First-principles data

| compound | symmetry | case | theory | remark | substitution energy [eV] |
|---|---|---|---|---|---|
| NpH2 | Fm-3m | Ta substituting for Np, 1 in 16 | DFT-LDA | not the ground state | -1.07 |
| TiRuFeGe | F-43m | Si substituting for Ge, 1 in 8 | HSE06 hybrid DFT | - | -0.80 |
| monoclinic TiTa$_{2}$C$_{2}$ | #15 | O$_\text{C}$ center, 1 out of 12 | GGA-PBEsol | - | -2.44 |
| orthorhombic Zn$_{4}$Se$_{3}$Te | #25 | Bi$_\text{Te}$ center, 1 out of 4 | r²SCAN+D3(BJ)-ATM | - | 1.74 |
| AgZnGa | I4mm | Al substituting for Zn, 1 in 9 | GGA-PBEsol | doubtful | 0.11 |
| K2TlGaF6 | R-3 | Se substituting for F, 1 in 18 | r2SCAN meta-GGA | - | 4.89 |
| WC-type molybdenum monocarbide | - | Co$_\text{Mo}$ center, 1 out of 18 | GGA-PBEsol | - | 2.40 |
| triclinic FrSnTe$_{3}$ | #2 | Bi$_\text{Sn}$ center, 1 out of 6 | optPBE-vdW | doubtful: it includes the strain energy of another functional's geometry | 0.63 |
| monoclinic Li$_{2}$Ti$_{6}$O$_{13}$ (lithium hexatitanate) | #12 | In$_\text{Ti}$ center (site 2 of 3), 1 out of 12 | r2SCAN meta-GGA | - | 7.21 |
| tetragonal TiRh$_{4}$Zn$_{2}$Ge | #123 | Al$_\text{Ge}$ center, 1 out of 4 | HSE06 hybrid DFT | - | -1.47 |
| Sc2GaAlN4 | P2/m | In substituting for Al, 1 in 4 | SCAN | doubtful: it includes the strain energy of another functional's geometry | 3.53 |
| cubic BN (boron nitride) | #216 | Hg$_\text{B}$ center, 1 out of 27 | SCAN+rVV10 | - | 15.24 |
| Hf7ZrN8 | P-1 | C substituting for N (site 3 of 4), 1 in 16 | MACE-MPA-0 (machine-learned potential) | - | 1.08 |
| orthorhombic Sc$_{4}$Ga$_{3}$Si | #25 | In$_\text{Si}$ center, 1 out of 4 | GGA-PBEsol | - | 1.31 |
| trigonal Hf$_{3}$Zr$_{3}$RhSb$_{2}$ | #157 | Sc$_\text{Hf}$ center, 1 out of 9 | PET-OMat-S (machine-learned potential) | - | -0.13 |
| rock-salt YN | Fm-3m | Mg substituting for Y, 1 in 16 | r2SCAN meta-GGA | - | 3.80 |
| tetragonal ScZn$_{2}$Ge | #123 | In$_\text{Ge}$ center, 1 out of 8 | HSE06 hybrid DFT | - | 0.42 |
| ZrGe2N4 | R3m | Sn substituting for Ge (3-fold site), 1 in 8 | OFR2 | doubtful: it includes the strain energy of another functional's geometry | 0.10 |
| 4Hc-tantalum(IV) selenide | - | Sn$_\text{Se}$ center (site 1 of 4), 1 out of 24 | BEEF-vdW | doubtful: it includes the strain energy of another functional's geometry | 2.24 |
| MgCd3Se3Te | P3m1 | Br substituting for Se (site 3 of 3), 1 in 12 | DFT-LDA | doubtful: it includes the strain energy of another functional's geometry | 0.45 |
| willemite (zinc orthosilicate) | - | Ga$_\text{Zn}$ center (site 2 of 2), 1 out of 12 | r2SCAN meta-GGA | doubtful | 1.23 |
| B2C2HfSr | P-3m1, no. 164 | nitrogen replacing carbon, 1 in 8 | MACE-MPA-0 (machine-learned potential) | - | 0.65 |
| orthorhombic YCo$_{2}$AlC | #63 | Cu$_\text{Co}$ center, 1 out of 12 | optB88-vdW | doubtful: it includes the strain energy of another functional's geometry | 0.75 |
| trigonal Ti$_{3}$Ta$_{2}$NbRu$_{6}$ | #164 | W$_\text{Ta}$ center, 1 out of 8 | PET-OMAD-S (machine-learned potential) | - | 1.45 |
| TiNb4WC4 | P-1 | Mg substituting for Ti, 1 in 4 | SevenNet-l3i5 (machine-learned potential) | - | 2.68 |
| D019 Ni$_{3}$In | - | vanadium dopant on a Ni site, 1 out of 18 | HSE06 hybrid DFT | doubtful: the cell isn't fully relaxed | -0.64 |
| B11 TiAu | P4/nmm | Cu substituting for Ti, 1 in 16 | r²SCAN+rVV10 | - | 1.76 |
| hexagonal HfZrAsP | #186 | Nb$_\text{Zr}$ center, 1 out of 8 | r²SCAN+SOC | doubtful: it includes the strain energy of another functional's geometry | 1.46 |
| hexagonal Hf$_{5}$Si$_{3}$ | #193 | Bi$_\text{Si}$ center, 1 out of 12 | r²SCAN+rVV10 | - | 2.15 |
| orthorhombic TiIrSi | #62 | Sc$_\text{Ti}$ center, 1 out of 8 | HSE06 hybrid DFT | doubtful: the cells may differ in a second way, such as a distortion that only some of them made, so their differences needn't come from the stated change | -0.58 |
| tetragonal MoIrO$_{6}$ | #128 | Pt$_\text{Ir}$ center, 1 out of 4 | GGA-PBEsol | doubtful | 2.12 |
| wurtzite-stannite Ag$_{2}$HgSnS$_{4}$ | - | Bi$_\text{Sn}$ center, 1 out of 4 | GGA-PBEsol | - | 1.33 |